DFT results

- C4H6ClN3Zn (P21/c): r²SCAN+rVV10 44 component of the elastic stiffness tensor in Voigt notation 21.2 GPa, 55 component of the elastic stiffness tensor in Voigt notation 11.5 GPa, 66 component of the elastic stiffness tensor in Voigt notation 8.2 GPa, 15 component of the elastic stiffness tensor in Voigt notation 3.2 GPa, 25 component of the elastic stiffness tensor in Voigt notation -4.9 GPa, 35 component of the elastic stiffness tensor in Voigt notation 2.2 GPa
- NbPt12Zn3 (P4/mmm): r2SCAN meta-GGA 11 component of the elastic stiffness tensor in Voigt notation 328 GPa, 12 component of the elastic stiffness tensor in Voigt notation 198 GPa, 13 component of the elastic stiffness tensor in Voigt notation 202 GPa, 33 component of the elastic stiffness tensor in Voigt notation 320 GPa, 44 component of the elastic stiffness tensor in Voigt notation 109 GPa, 66 component of the elastic stiffness tensor in Voigt notation 110 GPa
- Sm5Ga3 (P4/ncc): r2SCAN meta-GGA 11 component of the elastic stiffness tensor in Voigt notation 94.4 GPa, 12 component of the elastic stiffness tensor in Voigt notation 31.2 GPa, 13 component of the elastic stiffness tensor in Voigt notation 43.6 GPa, 33 component of the elastic stiffness tensor in Voigt notation 66.3 GPa, 44 component of the elastic stiffness tensor in Voigt notation 30.2 GPa, 66 component of the elastic stiffness tensor in Voigt notation 33.5 GPa
- LaSc2O4 (Fd-3m): r2SCAN meta-GGA 11 component of the elastic stiffness tensor in Voigt notation 174 GPa, 12 component of the elastic stiffness tensor in Voigt notation 133 GPa, 44 component of the elastic stiffness tensor in Voigt notation 66.2 GPa
- BiO2 (C2/c): r2SCAN meta-GGA 46 component of the elastic stiffness tensor in Voigt notation -14.5 GPa
- C11H14BrNO3S (P-1): r²SCAN+rVV10 11 component of the elastic stiffness tensor in Voigt notation 15.2 GPa, 12 component of the elastic stiffness tensor in Voigt notation 9.9 GPa, 13 component of the elastic stiffness tensor in Voigt notation 7.3 GPa, 22 component of the elastic stiffness tensor in Voigt notation 22.4 GPa, 23 component of the elastic stiffness tensor in Voigt notation 3.5 GPa, 33 component of the elastic stiffness tensor in Voigt notation 21.5 GPa
- CaCo(CO3)2 (R-3): r²SCAN+U 11 component of the elastic stiffness tensor in Voigt notation 204 GPa, 12 component of the elastic stiffness tensor in Voigt notation 89.5 GPa, 13 component of the elastic stiffness tensor in Voigt notation 71.4 GPa, 33 component of the elastic stiffness tensor in Voigt notation 116 GPa, 44 component of the elastic stiffness tensor in Voigt notation 41.8 GPa, 14 component of the elastic stiffness tensor in Voigt notation 20.2 GPa
- VRuRhIr (Pmmm): r2SCAN meta-GGA 44 component of the elastic stiffness tensor in Voigt notation 236 GPa, 55 component of the elastic stiffness tensor in Voigt notation 240 GPa, 66 component of the elastic stiffness tensor in Voigt notation 252 GPa
- Mn3V2Si3O12 (P-1): r²SCAN+U 11 component of the elastic stiffness tensor in Voigt notation 242 GPa, 12 component of the elastic stiffness tensor in Voigt notation 120 GPa, 13 component of the elastic stiffness tensor in Voigt notation 124 GPa, 22 component of the elastic stiffness tensor in Voigt notation 243 GPa, 23 component of the elastic stiffness tensor in Voigt notation 120 GPa, 33 component of the elastic stiffness tensor in Voigt notation 243 GPa
- PtGaO4 (I41md): r2SCAN meta-GGA 11 component of the elastic stiffness tensor in Voigt notation 436 GPa, 12 component of the elastic stiffness tensor in Voigt notation 67.2 GPa, 13 component of the elastic stiffness tensor in Voigt notation 163 GPa, 33 component of the elastic stiffness tensor in Voigt notation 455 GPa, 44 component of the elastic stiffness tensor in Voigt notation 104 GPa, 66 component of the elastic stiffness tensor in Voigt notation 28.3 GPa
- GeTe (R-3m): r²SCAN+rVV10 11 component of the elastic stiffness tensor in Voigt notation 102 GPa, 12 component of the elastic stiffness tensor in Voigt notation 18.9 GPa, 13 component of the elastic stiffness tensor in Voigt notation 11.5 GPa, 33 component of the elastic stiffness tensor in Voigt notation 24.0 GPa, 44 component of the elastic stiffness tensor in Voigt notation 11.1 GPa, 14 component of the elastic stiffness tensor in Voigt notation 5.5 GPa
- InZr2Te4 (P2/m): r²SCAN+rVV10 44 component of the elastic stiffness tensor in Voigt notation 13.0 GPa, 55 component of the elastic stiffness tensor in Voigt notation 15.4 GPa, 66 component of the elastic stiffness tensor in Voigt notation 25.0 GPa, 15 component of the elastic stiffness tensor in Voigt notation 2.4 GPa, 25 component of the elastic stiffness tensor in Voigt notation -1.9 GPa, 35 component of the elastic stiffness tensor in Voigt notation 1.8 GPa
- GdPtAl (Pnma): r2SCAN meta-GGA 11 component of the elastic stiffness tensor in Voigt notation 163 GPa, 12 component of the elastic stiffness tensor in Voigt notation 88.2 GPa, 13 component of the elastic stiffness tensor in Voigt notation 91.3 GPa, 22 component of the elastic stiffness tensor in Voigt notation 178 GPa, 23 component of the elastic stiffness tensor in Voigt notation 95.0 GPa, 33 component of the elastic stiffness tensor in Voigt notation 163 GPa
- CaYSc2S4 (P2/m): r2SCAN meta-GGA 11 component of the elastic stiffness tensor in Voigt notation 163 GPa, 12 component of the elastic stiffness tensor in Voigt notation 47.1 GPa, 13 component of the elastic stiffness tensor in Voigt notation 63.8 GPa, 22 component of the elastic stiffness tensor in Voigt notation 162 GPa, 23 component of the elastic stiffness tensor in Voigt notation 65.9 GPa, 33 component of the elastic stiffness tensor in Voigt notation 149 GPa
- Cs5BiO (Immm): r²SCAN+rVV10 44 component of the elastic stiffness tensor in Voigt notation 0.0 GPa, 55 component of the elastic stiffness tensor in Voigt notation 6.0 GPa, 66 component of the elastic stiffness tensor in Voigt notation 6.7 GPa
- AgF2 (Cmce): r²SCAN+rVV10 44 component of the elastic stiffness tensor in Voigt notation 24.1 GPa, 55 component of the elastic stiffness tensor in Voigt notation 47.4 GPa, 66 component of the elastic stiffness tensor in Voigt notation 8.1 GPa